First-principles data

Crystal	Space group	Theory	Result
cubic strontium iron protactinium oxide Sr₂FePaO₆	Fm3̄m, No. 225	r2SCAN+U	VB1–VB2 splitting in the spin channel of the VBM 0.00 eV
monoclinic V₂AtCl₅	Pm, No. 6	r2SCAN+U+rVV10	VB1–VB2 splitting in the spin channel of the VBM 0.00 eV
trigonal cesium thallium neptunium chloride Cs₃Tl₂NpCl₉	P3̄m1, No. 164	r2SCAN+rVV10	VB1–VB2 splitting in the spin channel of the VBM 0.30 eV
tetragonal Rb₂TcClF₅	I4mm, No. 107	r²SCAN	VB1–VB2 splitting in the spin channel of the VBM 0.00 eV
cubic copper cobalt iron selenide CuCo₄FeSe₈	F4̄3m, No. 216	r²SCAN	VB1–VB2 splitting in the spin channel of the VBM 0.00 eV
orthorhombic ZnMnGeO₄	Pnma, No. 62	r2SCAN+U	VB1–VB2 splitting in the spin channel of the VBM 0.00 eV
tetragonal rubidium indium uranium oxide Rb₄InU₃O₁₂	I4/mmm, No. 139	r2SCAN+U	VB1–VB2 splitting in the spin channel of the VBM 1.09 eV; absolute energy difference between the majority- and minority-spin VBMs 1.01 eV
Ni2O(SO4)	C2/m	r2SCAN+U	VB1–VB2 splitting in the spin channel of the VBM 0.26 eV
trigonal SrCrTeO₆	P3̄1c, No. 163	r²SCAN	VB1–VB2 splitting in the spin channel of the VBM 0.00 eV
Ag2Ni2TeO6	C2/m	r2SCAN+U	VB1–VB2 splitting in the spin channel of the VBM 0.03 eV
K2Co3V2O8(OH)2	C2/m	r2SCAN+U	VB1–VB2 splitting in the spin channel of the VBM 0.01 eV
Ti2O3	Cc	r2SCAN+U	VB1–VB2 splitting in the spin channel of the VBM 0.17 eV
monoclinic cesium magnesium neptunium sulfide Cs₂MgNp₂S₆	C2/m, No. 12	r2SCAN+rVV10	VB1–VB2 splitting in the spin channel of the VBM 0.00 eV
tetragonal copper magnesium oxide CuMgO₂	I4₁/amd, No. 141	r²SCAN	VB1–VB2 splitting in the spin channel of the VBM 0.00 eV
monoclinic bismuth copper titanium oxide Bi₂CuTiO₆	P2₁/c, No. 14	r²SCAN	VB1–VB2 splitting in the spin channel of the VBM 0.14 eV
trigonal BiCrTeO₆	P3̄1c, No. 163	r2SCAN+U	VB1–VB2 splitting in the spin channel of the VBM 0.00 eV